[EAM (force field)] Ag4Au3Mg2 (space group C2/m, monoclinic): cell volume per atom = 18 Å^3/atom
[r²SCAN] Ga2In9Mg (space group P4/mmm, tetragonal) (remark: doubtful: the k-mesh, or the interpolation on it, may be too coarse): cell length a = 4.511 Å, c-axis length = 14.29 Å
[r²SCAN] Zr4N (space group Pm-3m, cubic): cell length a = 4.564 Å
[GGA-PBEsol] Ba2DySbO6 (space group Fm-3m), Mo substituting for Sb, 1 in 4: spin polarisation near the Fermi level = -96.16 %, net spin magnetic moment per cell = 19 Bohr magnetons
[SevenNet-l3i5 (machine-learned potential)] In4Co2Sc5(100) slab (space group Pbam, orthorhombic), thickness t = 3.7 Å: surface energy γ = 0.9 J/m²
[r²SCAN] NiSrGeN (space group P4/nmm, tetragonal): cell volume per atom = 16 Å^3/atom
[r²SCAN] Pt2ScSi2(100) slab (space group P4/nmm, tetragonal), thickness t = 7.7 Å: average nearest-neighbor distance = 2.472 Å, slab thickness d between the centres of the outermost atoms = 6.613 Å, separation of the closest pair of atoms = 2.320 Å
[r²SCAN] Na2Li3SbO5 (space group Cm): theoretical energy band gap = 3.1 eV
[GGA-PBEsol] PbSr2Ge2 (space group Cmmm, orthorhombic): density of states N(E) averaged over approximately EF ± 0.4 eV = 0.411 states/eV per atom
[GGA-PBEsol] Cd3Mg3S4Te2 (space group P3m1, trigonal), neutral V_Cd defect (next to 3 S and 1 Te), supercell size: 48 atoms, reference: pure elements: ΔEf = 2.5 eV
[SevenNet-0 (machine-learned potential)] NbTa2C3 (space group P-3m1, trigonal), neutral V_C defect (site 3 of 3), supercell size: 48 atoms, reference: pure elements: ΔEf = 0.5 eV
[vdW-DF-cx] InLiCa10 (space group P-1, triclinic) (remark: doubtful: it includes the strain energy of another functional's geometry): ΔE_mix vs. C2/m Ca5In and C2/m Ca5Li = 3.464 meV per atom
[GGA-PBEsol] Hf2Ni2AlSb (space group I-42d): B0 = 141 GPa
[HSE] NbSe4(100) slab (space group P4/mcc, tetragonal), thickness t = 5.9 Å (remark: doubtful): E_vac − E_CBM = 4.4 eV
[SG4] Cu5NiSb2 (space group I4/mmm): cell volume per atom = 14 Å^3/atom
[GGA-PBEsol] PtSi3P2 (space group P1, triclinic), Sb_Si defect (site 3 of 6), 1 out of 24: theoretical widest band gap in the vicinity of the Fermi level = 0.363 eV, theoretical energy gap between occupied and unoccupied states = 0.000 eV